Compound; Symmetry; System; Method; Remark; Result
amorphous Ga2O3 (a-Ga2O3); -; "O atom (bonded to 3 Ga; 3.47 Å from the defect) at interstitial H (charge +1; as a hydroxyl; nearest metals Ga at 2.4 Å, Ga at 2.5 Å, Ga at 2.7 Å, Ga at 3.1 Å and Ga at 3.3 Å)"; r²SCAN; "not checked against measurements; a learned potential made the glass; includes a lasting rearrangement of the glass; without the cell's charged background, about 0.2 eV higher per unit of positive charge; with the core hole its sign may differ"; "initial-state chemical shift of the O 1s binding energy from its mean in the defect-free film 0.31 eV; initial-state chemical shift of the O 1s XPS binding energy from the same atom's defect-free value -0.01 eV"
ligand-exchange pathway from TiF4 + SiH2Cl2 to TiHF3 + SiHCl2F in the gas phase; -; -; PBE0-D3(BJ)//ωB97X-D3(BJ); not checked against measurements; enthalpy of the singlet transition state relative to the separated reactants at 298 K 90.2 kJ mol⁻¹
bare Rh(111); -; "F atom (bonded to C; F-C 1.35 Å; one of 4 alike) of intact adsorbed hexafluorobutadiene, coverage 1.01 per nm²"; PBEsol ΔSCF on r2SCAN+rVV10 geometries; its lab check passed, but had no case like this; F 1s core-electron binding energy (CEBE) from E_F on a scale anchored to one measured line 685.44 eV
tetragonal (P42/nmc) ZrO2 with La on 6.25% of the cation sites, Ge on 3.12% of the cation sites and compensating vacancies on 1.56% of the O sites; -; stress-free, one quasi-random Zr29La2GeO63 cell; r2SCAN+rVV10; -; "ECN(La) 7.8; average bond length of La 2.430 Å; ECN(Zr) 6.6; average bond length of Zr 2.150 Å; ECN(Ge) 4.0; average bond length of Ge 1.785 Å"
electron-impact dissociative attachment of SOF gas forming SF and O⁻; -; -; CCSD(T)//ωB97X-D3(BJ); not checked against measurements; thermodynamic threshold energy at 0 K 3.90 eV
a free-standing (010) film of 6 cation layers cut from polar orthorhombic (Pca21) HfO2; -; polar axis c, at +3% biaxial strain, bare; r2SCAN+rVV10; "the same calculation in HSE06 missed its lab check; it may have no barrier to the lower form; only metastable; the k-mesh can miss a band edge"; ionisation energy from the bulk band edge (mean of both faces) 8.04 eV
a-TiO2 (4.1 OH/nm²); -; "H2O adsorbed on a full inhibitor layer of 3-hexyne (bound by hexyne + H* → C6H11*; 2.7 per nm²), lateral cell area: 1.46 nm²"; r2SCAN+rVV10; one patch of a glass that a learned potential made; "μ_cell(after adsorption) − μ_cell(before adsorption), positive for the positive end outward 0.20 e Å; vibrational zero-point term in the adsorption energy 0.10 eV; harmonic-limit adsorption entropy at 250 °C, 1 bar -148 J/(mol K)"
F* on Al/Rh-terminated RhAl(110); -; most favorable site, 1.3 F atoms nm⁻²; rev-vdW-DF2; has an imaginary mode, so a lower structure may lie near; "imaginary vibrational frequency of F in the fixed host (lowest of three modes) 126 cm⁻¹; imaginary vibrational frequency of F in the fixed host (middle of three modes) 116 cm⁻¹; wavenumber ν̃ of the highest of three localised fluorine vibrations in a static lattice 543 1/cm"
diamond cubic silicon; Fd-3m, #227; F at an interstitial site neighboring a substitutional Zn dopant, charge 0, Cs symmetry, local vibrational mode: the only one, mainly a stretch of Si-F; PBEsol at r2SCAN's lattice; -; harmonic frequency calculated in the 64-atom host supercell with one k-point 705 1/cm
aqueous Si(SiH3)F2-H; -; before any attack on the bond shown by the dash; ωB97M-V/SMD//B3LYP-D4; -; "Wiberg index of the scissile Si–H bond to the leaving group 0.89; IAO partial charge of the central Si 1.35 e; IAO atomic charge on the departing H atom -0.18 e; highest occupied orbital eigenvalue ε_H -10.514 eV; energy of the lowest unoccupied molecular orbital (which may be diffuse) 1.002 eV"
electron-impact dissociative attachment of CF3CH2CH3 gas forming CH3CHCF3 and H⁻; -; parent molecule: 1,1,1-trifluoropropane; PBE0-D3(BJ)//ωB97X-D3(BJ); not checked against measurements; thermodynamic threshold energy at 0 K 3.52 eV
Al(111) + 0.9 Cl nm⁻² (terrace); -; etch step *AlCl2 + *Cl → AlCl3(g) (the Al is an adatom, and takes Cl from the terrace), lateral cell area of 1.10 nm²; RPBE//r2SCAN+rVV10; not checked against measurements; "activation energy E_a 0.09 eV; backward barrier from the adsorbed product state 0.34 eV; overall barrier including desorption (largest rise from any state to a later one) 0.42 eV"
cyclo[C(CHCH3)CHCHCHCH] adsorbed on Ru(0001); -; -; r2SCAN+rVV10//rev-vdW-DF2; the same calculation in rev-vdW-DF2 missed its lab check; "adsorption energy, with more negative values meaning stronger binding -4.21 eV; formation energy referenced to gas-phase CH4 and H2 5.13 eV"
Ti in place of one Ru atom 4.3 Å below the Al-terminated RuAl(100) surface; -; -; r2SCAN+rVV10 on rescaled rev-vdW-DF2 geometries; the same calculation in rev-vdW-DF2 missed its lab check on pure metals; E_f(Ti_Ru) with respect to solid Ti and Ru -0.16 eV
clean tungsten (110) surface; -; "bis(cyclopentadienyl)dimethylhafnium adsorbed on a full inhibitor layer of trimethoxy(propyl)silane (bound by Si(nPr)(OMe)3 → SiC5H13O2* + CH2O* + ½ H2; 2.0 per nm²), less one molecule per cell,, lateral cell area: 1.48 nm²"; transition-state theory on optB88-vdW//r2SCAN+rVV10; "not checked against measurements; the reference layer relaxed to a lower form; with estimated vibrations"; "Arrhenius activation energy of molecular desorption at 250 °C 1.76 eV; log10 of the molecular desorption rate constant in s⁻¹ at 150 °C -0.1; log10 of the molecular desorption rate constant in s⁻¹ at 250 °C 4.0; log10 of the molecular desorption rate constant in s⁻¹ at 350 °C 6.7"
the gas-phase dissociative electron attachment e⁻ + CrOCl2 → CrOCl + Cl⁻; -; -; PBE0-D3(BJ)//ωB97X-D3(BJ); not checked against measurements; thermodynamic threshold energy at 0 K 0.06 eV